DFT results

Crystal  Space group  System  Method  Remark  Density of states within about 0.2 eV of the Fermi level [states/eV per atom]
WMoP2I2  P-6m2  -  DFT-r2SCAN  -  0.629
CuSr2O2I2  I4/mmm, #139  -0.8% axial strain in the [110] direction  DFT (LDA)  doubtful  0.194